At the HSE06@PBE level, a (010)-oriented m-ZrO$_2$ surface (10.4 Å thick film) shows an E$_{vac}$ − E$_{CBM}$ of 1.30 eV. In experiments on ZrO2 (phase not stated), the electron affinity is 2.07 eV.